Simulation summary

Crystal  Space group  Functional  Result  expt.
BaSr5O6  C2/m  r2SCAN  net magnetization 0.0 μB/atom  -
(115)-oriented Ni15Cu4Ga surface  P4/mmm  r2SCAN  O adsorption energy (r2SCAN) -0.30 eV  -
Tl2O3  R-3c  HSE06  calculated band gap Eg 0.0 eV  Tl2O3 (Ia-3): band gap 1.4 eV (degenerate n-type)
Ba2ZrTiO6  Fm-3m  r2SCAN  bulk elastic modulus 172 GPa  -
alpha-Zn3V2O8  -  r2SCAN+D4  shear modulus μ 54 GPa; modulus of elasticity 142 GPa  -
Nb3WSe8  Cm  r2SCAN+D4  crystallographic density Dx 6.85 g/cm³; signed distance to the hull of all other phases (positive above) 9 meV atom⁻¹; D(EF) 0.19 per eV per atom  -
SrGa4O7  C2/c  r2SCAN  electron effective mass 0.38 m₀  -
ZrGaGe  I4_1/amd  r2SCAN  net magnetization 0.0 μB/atom  -